anhydrite II (calcium sulfate), (001) surface, film thickness 3.5 Å
functional: r²SCAN
E_surf: 0.48 J m⁻²

PtCuAl4 [I422], (100) surface, film thickness 12.3 Å
functional: GGA-PBE
E_surf: 1.34 J m⁻²

ZrSnS4 [Imma], (110) surface, film thickness 10.3 Å
functional: optB88-vdW
remark: doubtful: it includes the strain energy of another functional's geometry
E_surf: 0.46 J m⁻²

Hf2TiC3 [P-3m1], (10-10) surface, film thickness 11.1 Å
functional: GGA-PBEsol
E_surf: 4.16 J m⁻²

MnZnSe2 [P-3m1], (10-10) surface, film thickness 13.0 Å
functional: MACE-MPA-0 (machine-learned potential)
E_surf: 0.29 J m⁻²

NiZnSe2 [R-3m], (11-20) surface, film thickness 7.2 Å
functional: MACE-MPA-0 (machine-learned potential)
E_surf: 0.47 J m⁻²

gamma-copper(I) iodide [F-43m], (110) surface, film thickness 10.5 Å
functional: GGA-PBEsol
E_surf: 0.16 J m⁻²

MgSnSTe [R3m], (11-20) surface, 18.3 Å film
functional: GGA-PBE
remark: doubtful: it includes the strain energy of another functional's geometry
E_surf: 0.27 J m⁻²

TiW [Cmmm], (100) surface, film thickness 7.8 Å
functional: MACE-MPA-0 (machine-learned potential)
E_surf: 2.47 J m⁻²

AgAl [P-6m2], (11-20) surface, film thickness 4.5 Å
functional: PET-MAD-S 1.6 (machine-learned potential)
E_surf: 1.13 J m⁻²

TiMo [Cmmm], (010) surface, film thickness 9.3 Å
functional: DFT-LDA
E_surf: 2.59 J m⁻²

tiemannite (mercury selenide), (110) surface, film thickness 17.4 Å
functional: r²SCAN
E_surf: 0.18 J m⁻²

CaMn2PAs [P3m1], (11-20) surface, film thickness 7.5 Å
functional: DFT-LDA
E_surf: 1.43 J m⁻²

SnSi3CGe3 [Cm], (010) surface, film thickness 7.7 Å
functional: GGA-PBEsol
E_surf: 1.15 J m⁻²

ordered Ta0.5Nb0.5N [Amm2], (100) surface, film thickness 7.4 Å
functional: GGA-PBE
E_surf: 2.98 J m⁻²

AgAlSeTe [Cc], (010) surface, film thickness 8.8 Å
functional: PET-OMat-S (machine-learned potential)
E_surf: 0.26 J m⁻²